gas-phase reaction Hf(nPr)(NMe2)3 → Hf(NMe2)3 + nPr
functional: a collision-limit estimate on ωB97M(2)//PBE0-D3(BJ)
remark: not checked against measurements
upper-limit estimate of log10(k∞ / s⁻¹) at T = 200 °C: -15.4
upper-limit estimate of log10(k∞ / s⁻¹) at T = 300 °C: -9.2
upper-limit estimate of log10(k∞ / s⁻¹) at T = 400 °C: -4.8

normal Al-O bond near the interface of a-Al₂O₃ on a-InGaZn₄O₇, 1.3 Å into the amorphous Al2O3 from interface 2, total charge 0, reaction: among the atoms of Al-O + HF, a step that breaks Ga-O, In-O, Zn-F, Zn-O, O-Al, O-H, Al-O and Al-O and forms In-O, Zn-O, O-Al, O-H, O-Al, Al-O, Al-F and Al-F
functional: DFT (r2SCAN)
remark: one path at one site in one model; not checked against measurements
reaction energy ΔEr (EFS − EIS): 0.41 eV

corundum (aluminium oxide), Si_{Al}–C_{O}, charge -1, C1 symmetry, local vibrational mode: the 2nd highest of 2
functional: DFT (r2SCAN)
remark: its lab check passed, but had no case like this
harmonic wavenumber ν̃: 961 cm-1
harmonic frequency with the defect's ²⁸Si replaced by ³⁰Si: 960 cm-1
ω_harm (¹²C → ¹³C at the defect's C): 933 cm-1

zinc-blende indium(III) phosphide, Alᵢ center, in the q = +3 charge state
functional: DFT (r2SCAN)
separation between the aluminum atom and each of its 4 nearest phosphorus atoms: 2.43 angstrom
Al–P bond-stretching stiffness for each of the 4 P atoms closest to Al: 3.5 eV/Å²
separation between the aluminum atom and each of its 6 nearest indium atoms: 3.18 angstrom
Al–In bond-stretching stiffness for each of the 6 In atoms closest to Al: 1.9 eV/Å²